First-principles data

formula	space group	theory	remark	result
orthorhombic GeSi9	Imm2, orthorhombic	GGA-PBEsol	-	V/N 20 Å³/atom
tetragonal Sr2Zn3Al5	P-4m2, tetragonal	r²SCAN	doubtful	near-Fermi-level density of states (DOS, window half-width ≈ 0.2 eV) 0.297 states/eV per atom
tetragonal MgY2Cu	P4/mmm, tetragonal	GGA-PBEsol	-	V/N 24 Å³/atom
trigonal AuPd4In	P3m1, trigonal	AM05	-	ΔEf -0.1 eV per atom
Y2TeH4	R-3m	HSEsol	-	lowest Γ-point phonon frequency excluding acoustic modes (imaginary reported as negative) 113.2 cm^-1
monoclinic MgWSe4	P2/c, monoclinic	HSE	-	V/N 24 Å³/atom
tetragonal Hf3Ru2Co	P4/mmm, tetragonal	GGA-PBEsol	-	lowest Γ-point phonon frequency excluding acoustic modes (imaginary reported as negative) 68.94 cm^-1
rhombohedral Cd3Be2S4Se	R3m, rhombohedral	GGA-PBEsol	without LO-TO splitting	highest phonon wavenumber at q = 0 (without LO–TO splitting) 619 cm^-1